DFT results

In$_2$Al$_2$NP$_3$ (#25), neutral indium-on-aluminum antisite defect (In$_\text{Al}$), 32-atom cell / r2SCAN meta-GGA / mean outward shift of the defect site's first shell of neighbours: 0.175 Å / largest shift of a host atom: 0.188 Å